Computed values

compound; symmetry; theory; electric field gradient V_zz at Al [×10²¹ V/m²]; electric field gradient asymmetry η at the aluminum nucleus; magnitude of the Al quadrupole coupling constant [MHz]; highest-frequency Al NQR line [MHz]
Ca2Ag3Al; Fmmm; r²SCAN; 4.13; 0.06; 14.7; 4.39